Simulation summary

Within r²SCAN, intermetallic Y₆ZnAl₅ [Cmmm, orthorhombic] is found to have a reflectance (450 nm) of 58 %, a reflectance (550 nm) of 61 %, a reflectance (633 nm) of 61 % and a reflectance (650 nm) of 62 %.
Sc₆AsP₅ [C2/m, monoclinic] was studied in r²SCAN, where its reflectance (450 nm) equals 40 %, its reflectance (550 nm) equals 41 %, its reflectance (633 nm) equals 42 % and its reflectance (650 nm) equals 42 %.
Sr2MgOsO6 [I4/m] was studied in r²SCAN, where its reflectance (450 nm) equals 26 %, its reflectance (550 nm) equals 19 %, its reflectance (633 nm) equals 15 % and its reflectance (650 nm) equals 15 %.
RhPtSn [P63/mmc] was studied in r²SCAN, where its reflectance (450 nm) equals 43 %, its reflectance (550 nm) equals 47 %, its reflectance (633 nm) equals 50 % and its reflectance (650 nm) equals 51 %.
LaAcSn6 [P4/mmm] was studied in r²SCAN, where its reflectance (450 nm) equals 68 %, its reflectance (550 nm) equals 70 %, its reflectance (633 nm) equals 73 % and its reflectance (650 nm) equals 73 %.
intermetallic Ca₂LaAu₂ [P4/mbm, tetragonal] was studied in r²SCAN, where its reflectance (450 nm) equals 54 %, its reflectance (550 nm) equals 58 %, its reflectance (633 nm) equals 59 % and its reflectance (650 nm) equals 59 %.
Within r²SCAN, the bismuth copper tin sulfide BiCuSnS₄ [Imma, orthorhombic] is found to have a reflectance (450 nm) of 38 %, a reflectance (550 nm) of 32 %, a reflectance (633 nm) of 29 % and a reflectance (650 nm) of 29 %.
Within r²SCAN, intermetallic AgZn [Cmmm, orthorhombic] is found to have a reflectance (450 nm) of 65 %, a reflectance (550 nm) of 63 %, a reflectance (633 nm) of 74 % and a reflectance (650 nm) of 77 %.
Within r²SCAN, intermetallic Y₄Au₅In [P4/mmm, tetragonal] is found to have a reflectance (450 nm) of 44 %, a reflectance (550 nm) of 56 %, a reflectance (633 nm) of 59 % and a reflectance (650 nm) of 60 %.
HfZrCTe [P-6m2, hexagonal] was studied in r²SCAN, where its reflectance (450 nm) equals 35 %, its reflectance (550 nm) equals 42 %, its reflectance (633 nm) equals 50 % and its reflectance (650 nm) equals 51 %.
intermetallic Sc₆Ru₅Zn [Immm, orthorhombic] was studied in r²SCAN, where its reflectance (450 nm) equals 40 %, its reflectance (550 nm) equals 45 %, its reflectance (633 nm) equals 48 % and its reflectance (650 nm) equals 48 %.
Within r²SCAN, intermetallic TaNb₁₄Rh [P4/mmm, tetragonal] is found to have a reflectance (450 nm) of 59 %, a reflectance (550 nm) of 62 %, a reflectance (633 nm) of 64 % and a reflectance (650 nm) of 64 %.
intermetallic Mg₅In₂Sn₂ [C2/m, monoclinic] was studied in r²SCAN, where its reflectance (450 nm) equals 75 %, its reflectance (550 nm) equals 73 %, its reflectance (633 nm) equals 71 % and its reflectance (650 nm) equals 71 %.
Within r²SCAN, intermetallic Sr₂AgIn₃ [Cm, monoclinic] is found to have a reflectance (450 nm) of 54 %, a reflectance (550 nm) of 61 %, a reflectance (633 nm) of 59 % and a reflectance (650 nm) of 58 %.
Within r²SCAN, intermetallic PdGa₃Sn [P2₁/m, monoclinic] is found to have a reflectance (450 nm) of 76 %, a reflectance (550 nm) of 77 %, a reflectance (633 nm) of 76 % and a reflectance (650 nm) of 75 %.
Within r²SCAN, intermetallic LaInAl [Immm, orthorhombic] is found to have a reflectance (450 nm) of 45 %, a reflectance (550 nm) of 45 %, a reflectance (633 nm) of 47 % and a reflectance (650 nm) of 48 %.
Pd₈SiSb₂ [C2/m, monoclinic] was studied in r²SCAN, where its reflectance (450 nm) equals 48 %, its reflectance (550 nm) equals 53 %, its reflectance (633 nm) equals 58 % and its reflectance (650 nm) equals 59 %.
Within r²SCAN, Hf2Pt9Au [P4/mmm] is found to have a reflectance (450 nm) of 57 %, a reflectance (550 nm) of 64 %, a reflectance (633 nm) of 60 % and a reflectance (650 nm) of 59 %.
Within r²SCAN, MgNi4Ga8 [I4/mmm] is found to have a reflectance (450 nm) of 54 %, a reflectance (550 nm) of 54 %, a reflectance (633 nm) of 59 % and a reflectance (650 nm) of 60 %.
Within r²SCAN, the palladium indium silicide Pd₇InSi₂ [I4/mmm, tetragonal] is found to have a reflectance (450 nm) of 54 %, a reflectance (550 nm) of 58 %, a reflectance (633 nm) of 60 % and a reflectance (650 nm) of 61 %.
Within r²SCAN, intermetallic Ti₂Pt₉Sn [P4/mmm, tetragonal] is found to have a reflectance (450 nm) of 64 %, a reflectance (550 nm) of 63 %, a reflectance (633 nm) of 59 % and a reflectance (650 nm) of 58 %.
Within r²SCAN, Nb₆C₅O [C2/m, monoclinic] is found to have a reflectance (450 nm) of 45 %, a reflectance (550 nm) of 59 %, a reflectance (633 nm) of 64 % and a reflectance (650 nm) of 64 %.
Zr2Ni3PtSi4 [P-4m2] was studied in r²SCAN, where its reflectance (450 nm) equals 50 %, its reflectance (550 nm) equals 53 %, its reflectance (633 nm) equals 48 % and its reflectance (650 nm) equals 48 %.
Within r²SCAN, the thulium aluminum germanide TmAlGe [Cmcm, orthorhombic] is found to have a reflectance (450 nm) of 54 %, a reflectance (550 nm) of 52 %, a reflectance (633 nm) of 56 % and a reflectance (650 nm) of 56 %.
Within r²SCAN, the palladium telluride Pd₅Te [C2/m, monoclinic] is found to have a reflectance (450 nm) of 51 %, a reflectance (550 nm) of 56 %, a reflectance (633 nm) of 61 % and a reflectance (650 nm) of 61 %.
Hf3NiIr2ZnAl2 [Amm2] was studied in r²SCAN, where its reflectance (450 nm) equals 53 %, its reflectance (550 nm) equals 49 %, its reflectance (633 nm) equals 54 % and its reflectance (650 nm) equals 54 %.
Within r²SCAN, intermetallic IrPt₂Sn₄ [R-3m, rhombohedral] is found to have a reflectance (450 nm) of 54 %, a reflectance (550 nm) of 48 %, a reflectance (633 nm) of 50 % and a reflectance (650 nm) of 51 %.
intermetallic Ca₂Cu₂Al [Immm, orthorhombic] was studied in r²SCAN, where its reflectance (450 nm) equals 65 %, its reflectance (550 nm) equals 71 %, its reflectance (633 nm) equals 73 % and its reflectance (650 nm) equals 73 %.
the vanadium tungsten boride VWB₂ [Pmc2₁, orthorhombic] was studied in r²SCAN, where its reflectance (450 nm) equals 47 %, its reflectance (550 nm) equals 52 %, its reflectance (633 nm) equals 56 % and its reflectance (650 nm) equals 56 %.
intermetallic Sc₃HfZr [C2/m, monoclinic] was studied in r²SCAN, where its reflectance (450 nm) equals 53 %, its reflectance (550 nm) equals 55 %, its reflectance (633 nm) equals 55 % and its reflectance (650 nm) equals 55 %.
Within r²SCAN, the calcium ruthenium iridium carbide CaRuIrC₂ [I-4m2, tetragonal] is found to have a reflectance (450 nm) of 33 %, a reflectance (550 nm) of 39 %, a reflectance (633 nm) of 39 % and a reflectance (650 nm) of 38 %.
intermetallic Mo₂Rh₃Zn [P4/mmm, tetragonal] was studied in r²SCAN, where its reflectance (450 nm) equals 65 %, its reflectance (550 nm) equals 64 %, its reflectance (633 nm) equals 64 % and its reflectance (650 nm) equals 64 %.